formula	space group	method	remark	excess enthalpy over a mechanical mixture of Imm2 InAl2NP2 and Imm2 GaAl2NP2 [meV per atom]
InGaAl4N2P4	Cm, no. 8	WC	doubtful: it includes the strain energy of another functional's geometry	-0.393